Simulation summary

[HISS] interstitial H near the interface of SiO2 on Si0.75Ge0.25(110) strained to Si, 8.5 Å into the Si0.75Ge0.25 from interface 2, bonded to 2 Si at charge +1, bonded to 1 Si at charge -1 (remark: one site in one model; shallow levels aren't counted): charge state with minimum formation energy at the Si0.75Ge0.25 VBM = 1 e, thermodynamically stable charge state at EF = E_CBM in Si0.75Ge0.25 = -1 e
[r2SCAN] Si vacancy with added 2 H near the interface of HfO2/SiO2 on Si0.75Ge0.25(001) strained to Si, 3.1 Å below interface 1 on the Si0.75Ge0.25 side, top SiO2/Si0.75Ge0.25(001) interface (remark: one site in one model; shallow levels aren't counted): charge state with minimum formation energy at the Si0.75Ge0.25 VBM = 0.00 e, thermodynamically stable charge state at EF = E_CBM in Si0.75Ge0.25 = -1 e